[HSEsol] Sr₂LuBiO₆ [C2/m]: calculated smallest valence-to-conduction band gap at the same k-point = 3.618 eV
[AK13] tritin tetraoxide [P2₁/c], +1.5% strain applied along the [001] axis: calculated smallest valence-to-conduction band gap at the same k-point = 2.845 eV
[LC-ωPBE] lead sulphide [P6₃mc]: calculated smallest valence-to-conduction band gap at the same k-point = 4.770 eV; vs experiment: PbS (rocksalt, Fm-3m): smallest direct gap = 0.41 eV (300 K, direct)
[RS-DDH] C₂H₆Hg₂O₆S₂ [C2/c], pressurized to 6 GPa: calculated smallest valence-to-conduction band gap at the same k-point = 5.266 eV
[vdW-DF-cx] Tl3AsS3 [R3m], +1.6% biaxial strain in the (0001) plane, other dimensions held: calculated smallest valence-to-conduction band gap at the same k-point = 0.797 eV
[hybrid DFT (HSE06)] ε-bismuth trioxide, [100] axis strained by +2%, remaining dimensions unchanged: calculated smallest valence-to-conduction band gap at the same k-point = 3.241 eV, median of the energy distribution of optical transitions = 7.052 eV; vs experiment: unstrained Bi2O3 (β, tetragonal, P-421c): band gap = 2.58 eV
[DSH] Ag₃InP₂O₈ [C2/m], (001) biaxial strain, ε = +1.5%: calculated smallest valence-to-conduction band gap at the same k-point = 4.688 eV
[GW (G0W0 from r2SCAN)] PbZn₃Se₃Te [Imm2]: calculated smallest valence-to-conduction band gap at the same k-point = 1.919 eV
[hybrid DFT (HSE06)] SrBiSbB₂O₇ [R3]: calculated smallest valence-to-conduction band gap at the same k-point = 4.005 eV, hole effective mass (harmonic mean over directions) = 1.319 mₑ
[DFT (PBEsol)] KTlZn2P2 [P-3m1]: calculated smallest valence-to-conduction band gap at the same k-point = 1.147 eV
[hybrid DFT (HSE06)] Pb₃In₄O₉ [R32]: calculated smallest valence-to-conduction band gap at the same k-point = 3.147 eV
[hybrid DFT (HSE06)] Zn₅HgSe₃Te₃ [P3m1], [11-20]–[1-100] shear strain: +4.5%: calculated smallest valence-to-conduction band gap at the same k-point = 1.047 eV, strain-induced change in total energy = 3.862 meV atom⁻¹, shearing stress (τ) = 1.012 GPa
[SOGGA11] Hg₃ZnS₄ [Amm2]: calculated smallest valence-to-conduction band gap at the same k-point = 0.747 eV
[DD-RSH-CAM] C₄F₄S₃ [P-1]: calculated smallest valence-to-conduction band gap at the same k-point = 5.289 eV
[DFT (r2SCAN)] SrBi₂TiO₆ [R3], pressurized to 6 GPa: calculated smallest valence-to-conduction band gap at the same k-point = 3.220 eV
[PBEsol+D3] β-acetonitrile (methyl cyanide), pressurized to 1 GPa: calculated smallest valence-to-conduction band gap at the same k-point = 6.723 eV